First-principles data

crystal & symmetry & system & theory & remark & substitution energy [eV] \\
\hline
ordered Ga$_{0.5}$Al$_{0.5}$As & P-3m1 & zinc atom occupying a gallium lattice site, 1 of 9 replaced & HSE06 & doubtful: it includes the strain energy of another functional's geometry & 0.2 \\
TaMoS3Se & R3m & Br substituting for Se, 1 in 4 & OFR2 & doubtful: it includes the strain energy of another functional's geometry & 0.5 \\
Sr$_{3}$NBi & Pm-3m & phosphorus atom occupying a nitrogen lattice site, 1 of 7 replaced & PBEsol & - & 0.2 \\
ordered Mg$_{0.125}$Zn$_{0.875}$S$_{0.875}$Te$_{0.125}$ & P1 & antimony atom occupying a zinc lattice site (site 3 of 7), 1 of 14 replaced & r²SCAN+SOC & doubtful: it includes the strain energy of another functional's geometry & 3.5 \\
CdSiP$_{2}$ chalcopyrite & - & tellurium atom occupying a phosphorus lattice site, 1 of 16 replaced & SCAN & doubtful: it includes the strain energy of another functional's geometry & 1.7 \\
chalcopyrite CuGaTe2 & I-42d & Pt substituting for Cu, 1 in 8 & HSE06 & doubtful: it includes the strain energy of another functional's geometry & 0.9 \\
lanthanum yttrium antimonide La$_{5}$Y$_{3}$Sb$_{8}$ & R-3m & hafnium atom occupying an yttrium lattice site, 1 of 6 replaced & r²SCAN+SOC & doubtful: it includes the strain energy of another functional's geometry & 1.8 \\
Ag$_{3}$Al$_{5}$ intermetallic & P-4m2 & zinc atom occupying a silver lattice site (next to 4 Ag and 8 Al), 1 of 12 replaced & mBEEF & doubtful: it includes the strain energy of another functional's geometry & 0.2 \\
ordered BeHg$_{0.5}$Zn$_{0.5}$Te$_{2}$ & P3m1 & arsenic atom occupying a tellurium lattice site (next to 1 Be and 3 Zn), 1 of 16 replaced & SevenNet-0 (machine-learned potential) & - & 0.6 \\
cubic Laves phase TiCo$_{2}$ & - & silver atom occupying a cobalt lattice site, 1 of 16 replaced & LDA & doubtful: it includes the strain energy of another functional's geometry & 2.1 \\
HfTeH2 & R3m & As substituting for Te, 1 in 16 & r2SCAN & doubtful & 0.7 \\
potassium vanadium oxide KV$_{3}$O$_{8}$ & P2$_{1}$/m & barium atom occupying a potassium lattice site, 1 of 4 replaced & r2SCAN & - & -3.2 \\
Ca$_{2}$TeF$_{2}$ & I4/mmm & sodium atom occupying a calcium lattice site, 1 of 10 replaced & PBEsol & - & 2.1 \\
Y$_{2}$Pd$_{5}$Cu$_{5}$ intermetallic & Pmmm & platinum atom occupying a palladium lattice site (next to 4 Cu, 5 Pd and 3 Y), 1 of 10 replaced & r2SCAN & - & -0.4 \\
In5GaP2Sb4 & Pmm2 & Cd substituting for In (site 4 of 5), 1 in 10 & PBEsol & doubtful: it includes the strain energy of another functional's geometry & 0.4 \\
L12 VPd$_{3}$ & - & nickel atom occupying a palladium lattice site, 1 of 24 replaced & SevenNet-0 (machine-learned potential) & - & 0.2 \\